First-principles data

LDA gives tetragonal W14TaMo (space group I-42m, No. 121) an E_f of 0.07 eV per atom.

PBEsol predicts that tetragonal Zn5SSe4 (space group I-4m2, No. 119) has a V/N of 21.7 Å3/atom.